DFT results

When CaCd(OH)<sub>2</sub>Cl<sub>2</sub> (P3m1) is calculated with r2SCAN+rVV10, the elastic constant (C11) is 95.2 GPa, the elastic constant (C12) is 47.8 GPa, the elastic constant (C13) is 35.7 GPa, the elastic constant (C33) is 54.9 GPa, the elastic constant (C44) is 19.1 GPa and the elastic constant (C14) is 2.3 GPa.
We ran DFT (r2SCAN) on Cu<sub>4</sub>Ga<sub>3</sub>AlSe<sub>8</sub> (P1) and found that its elastic constant (C24) is 11.4 GPa, its elastic constant (C25) is 0.0 GPa, its elastic constant (C26) is 0.0 GPa, its elastic constant (C34) is -11.6 GPa, its elastic constant (C35) is 0.0 GPa and its elastic constant (C36) is 0.0 GPa.
When Ba<sub>2</sub>AlS<sub>4</sub> (P2<sub>1</sub>/m) is calculated with r2SCAN+rVV10, the elastic constant (C46) is -2.5 GPa.
We ran DFT (r2SCAN) on La<sub>2</sub>Si<sub>2</sub>O<sub>7</sub> (C2/m) (remark: elastically unstable) and found that its elastic constant (C44) is 43.3 GPa, its elastic constant (C55) is 64.9 GPa, its elastic constant (C66) is 16.5 GPa, its elastic constant (C15) is -16.7 GPa, its elastic constant (C25) is 38.9 GPa and its elastic constant (C35) is 10.6 GPa.
When Ni<sub>6</sub>GaAl<sub>2</sub> (P-3m1) is calculated with DFT (r2SCAN) (remark: elastically unstable), the elastic constant (C11) is 327 GPa, the elastic constant (C12) is 149 GPa, the elastic constant (C13) is 101 GPa, the elastic constant (C33) is 366 GPa, the elastic constant (C44) is 44.4 GPa and the elastic constant (C14) is -67.1 GPa.
We ran DFT (r2SCAN) on BaCaTiO<sub>4</sub> (P2<sub>1</sub>/m) (remark: elastically unstable) and found that its elastic constant (C44) is 6.5 GPa, its elastic constant (C55) is 34.4 GPa, its elastic constant (C66) is 11.0 GPa, its elastic constant (C15) is -18.7 GPa, its elastic constant (C25) is -4.4 GPa and its elastic constant (C35) is -7.2 GPa.
When ordered Sc<sub>2</sub>In<sub>0.5</sub>Al<sub>0.5</sub> (P-6m2) is calculated with DFT (r2SCAN), the elastic constant (C11) is 137 GPa, the elastic constant (C12) is 64.7 GPa, the elastic constant (C13) is 26.2 GPa, the elastic constant (C33) is 145 GPa and the elastic constant (C44) is 48.7 GPa.
When NiIn<sub>5</sub> (Pmma) is calculated with DFT (r2SCAN), the elastic constant (C44) is 17.4 GPa, the elastic constant (C55) is 20.7 GPa and the elastic constant (C66) is 26.9 GPa.